First-principles data

With DFT-PBE, we obtain for the tetragonal PdPb2 (101) surface (I4/mcm) (4.5 Å film) a ⟨d_NN⟩ of 2.822 Å, a film thickness (nucleus to nucleus) of 3.111 Å and a shortest interatomic distance of 2.805 Å.

With DFT-PBEsol, we obtain for the orthorhombic platinum silicide (001) surface (Pnma) (14.8 Å film) a ⟨d_NN⟩ of 2.408 Å, a film thickness (nucleus to nucleus) of 13.82 Å and a shortest interatomic distance of 2.364 Å.